Computed values

formula; space group; system; theory; remark; result
rhombohedral HHfISe; R3m, rhombohedral; -; r2SCAN+rVV10; -; "distance between the nearest hafnium and hydrogen atoms 2.12 angstrom; distance between the nearest hafnium and selenium atoms 2.69 angstrom; distance between the nearest hydrogen and iodine atoms 2.89 angstrom"
monoclinic intermetallic Cu₆Sn₅; C2/c, monoclinic; dilute Se solute; r²SCAN; "it replaces Sn; with a chemical potential of 0.0 eV for the replaced atom"; ΔH_sol (elemental solute reference) 0.01 eV
distorted perovskite HfS₃Sr(0 0 1); -; terminated by 2 S over S, from the bulk band edges; r²SCAN; -; ionization potential (IP) 6.16 eV
tetragonal NiO₆Sr₂W(0 0 1); -; terminated by Sr₂O₂ over NiWO₄, from the bulk band edges; r2SCAN+U; -; ionization potential (IP) 4.43 eV
orthorhombic GeN₆Sr₇; Pbcn, orthorhombic; Ge vacancy defect (VGe); r2SCAN with HSE06 band edges; -; "unpaired electron count at charge +4 0.00; unpaired electron count at charge +3 1; unpaired electron count at charge +1 1; unpaired electron count at charge 0 0.00; unpaired electron count at charge -1 1; unpaired electron count at charge -4 0.00"
MnTi2O4; I41/a; (110) surface, ending in Mn over O, from the bulk band edges; r2SCAN+U; -; E_vac − E_CBM 3.34 eV
orthorhombic intermetallic YPtZn(0 0 1); Pnma, orthorhombic; terminated by Zn over Pt; r²SCAN; -; work function Φ 4.11 eV
tetragonal palladium thallium arsenide Pd₅TlAs(1 0 1); P4/mmm, tetragonal; terminated by a half layer of Pd over Pd and Pd; r²SCAN; -; work function Φ 4.40 eV
rutile (O₂Ti); -; O vacancy defect adjacent to Ti-site Al (VO–AlTi); r²SCAN; sensitive to the host's soft mode; "energy of the lowest-lying structure found with net charge +1 and pair distance 3.49 Å, referenced to the closest pair 0.18 eV; energy of the lowest-lying structure found with net charge +1 and pair distance 3.56 Å, referenced to the closest pair 0.19 eV; energy of the lowest-lying structure found with net charge +1 and pair distance 4.08 Å, referenced to the closest pair 0.26 eV; energy of the lowest-lying structure found with net charge +1 and pair distance 4.52 Å, referenced to the closest pair 0.18 eV; energy of the lowest-lying structure found with net charge +1 and pair distance 4.57 Å, referenced to the closest pair 0.20 eV"
monoclinic indium selenide InSe₂(1 1 -2); C2/m, monoclinic; terminated by 2 Se over In, from the bulk band edges; HSE06; -; E_vac − E_CBM 5.12 eV
monoclinic lead palladium bromide Pb₂PdBr₆(0 0 1); P2₁/c, monoclinic; terminated by Br over Br and Pb, from the bulk band edges; r2SCAN+rVV10; -; E_vac − E_CBM 4.80 eV
Pd3As; I-4; -; r²SCAN; -; distance between the nearest palladium and arsenic atoms 2.47 angstrom
cubic intermetallic Cu₃Zn(1 1 0); Pm-3m, cubic; terminated by a half layer of Cu over CuZn; r²SCAN; -; Cu surface-atom displacement along the outward normal, referenced to the slab center -0.22 angstrom
BaVN2; Cmce; (021) surface, ending in Ba over N; r²SCAN; -; work function Φ 2.18 eV
hexagonal strontium platinum arsenide SrPtAs(10-12); P6₃/mmc, hexagonal; terminated by PtAs over 2 Sr; r²SCAN; -; scalar surface stress ½ Tr f (positive if tensile) 0.3 N/m
tetragonal BPSi₂(1 0 1); I-42d, tetragonal; terminated by P over Si, from the bulk band edges; HSE06; -; ionization potential (IP) 5.77 eV
D019 Mg₃Sn(0001); -; terminated by Mg₃Sn over Mg₃Sn; r²SCAN; -; "Mg surface-atom displacement along the outward normal, referenced to the slab center -0.02 angstrom; Sn surface-atom displacement along the outward normal, referenced to the slab center -0.05 angstrom"
cubic intermetallic LiMg₂Tl(1 1 1); Fm-3m, cubic; terminated by Mg over Tl; r²SCAN; -; work function Φ 3.37 eV
Sc4Ni3Zn; P4/mmm; (001) surface, ending in 2 Sc over 2 Ni; r²SCAN; -; work function Φ 3.39 eV
monoclinic BGa₇N₈; Cm, monoclinic; N vacancy defect (VN), site 4b at 0.08 0.28 0.53; HSE06; further charges may be stable; "zero-phonon line energy E_ZPL for capture of an electron by the defect with charge +2 3.06 eV; Franck–Condon shift for electron capture at charge +2 0.99 eV; mean energy of the phonons coupled to electron capture by a center of charge +2 46 meV; Huang–Rhys factor (lower bound) for electron capture in the +2 charge state 21.7; classical electron capture barrier ΔEb (initial charge +2) 1.08 eV; emission peak energy for radiative electron capture in charge state +2 2.07 eV"
monoclinic HfO2; P21/c; Lu on Hf's site next to Si on Hf's site; HSE06; some electrons of Lu_Hf–Si_Hf(-2) may be the host's own; binding energy Eb (energy cost of separating the pair) for Lu_Hf⁻ + Si_Hf⁻ → (Lu_Hf-Si_Hf)²⁻ 0.09 eV
tetragonal sodium praseodymium titanium oxide NaPrTiO₄(1 0 1); P4/nmm, tetragonal; terminated by O (out of TiO) over Ti (out of TiO) and 2 O, from the bulk band edges; r²SCAN; 4f levels left out; E_vac − E_CBM 2.46 eV
MgSeO4; Cmcm; interstitial Mg, in equilibrium with the phases into which the crystal would decompose; r2SCAN with HSE06 band edges; further charges may be stable; "formation energy at the VBM for charge state +2 -3.14 eV; formation energy at the VBM for charge state +1 0.06 eV; formation energy at the VBM for charge state 0 3.46 eV"
orthorhombic lithium phosphide Li₃P₇; P2₁2₁2₁, orthorhombic; interstitial H (Hᵢ), in the growth that favours it most; r2SCAN with HSE06 band edges; further charges may be stable; midgap formation energy 1.48 eV
cubic Ge₂In₂O₇; -; interstitial H (Hᵢ), in the growth that favours it most; r2SCAN with HSE06 band edges; -; "formation energy at the VBM for charge state +1 -1.58 eV; formation energy at the VBM for charge state 0 1.50 eV"
cubic ordered Mg₀.₂₅Cd₀.₇₅S; P-43m, cubic; S-site F (FS), in the growth that favours it most; r2SCAN+rVV10 with HSE06 band edges; -; "formation energy at the VBM for charge state +1 -0.01 eV; formation energy at the VBM for charge state -1 4.39 eV"
trigonal CsNO₂; P3₁21, trigonal; O-site Cl (ClO), in equilibrium with the phases into which the crystal would decompose; r2SCAN with HSE06 band edges; further charges may be stable; midgap formation energy 3.07 eV
orthorhombic O₈PbSe₂U; Pmc2₁, orthorhombic; Pb-site Tl (TlPb), site 2b at 0.5 0.44 0.2, in the growth that favours it most; r2SCAN with HSE06 band edges; further charges may be stable; midgap formation energy 0.33 eV
orthorhombic yttrium zirconium sulfide Y₂ZrS₅; Pnma, orthorhombic; -; r²SCAN; -; formation energy per atom -2.18 eV per atom
Nb0.75Hf2.25Si2; P4/mbm; random alloy; r²SCAN; -; mean atomic volume 17.3 Å^3/atom
TlAgSe; Pnma; (001) surface, ending in Tl over Se, from the bulk band edges; HSE06; -; E_vac − E_CBM 3.27 eV
orthorhombic strontium aluminum phosphide Sr₃AlP₃; Cmce, orthorhombic; native P interstitial (Pᵢ); r2SCAN+rVV10 with HSE06 band edges; -; "unpaired electron count at charge +3 0.00; unpaired electron count at charge +2 1; unpaired electron count at charge +1 0.00; unpaired electron count at charge 0 1; unpaired electron count at charge -1 0.00"